First-principles data

formula; space group; theory; ρ [g/cc]; energy above the convex hull of competing phases [meV atom⁻¹]; cohesive energy per atom [eV atom⁻¹]
Al4Y2Sr6O15; No. 5; DFT-r2SCAN; 4.50; -9; 6.16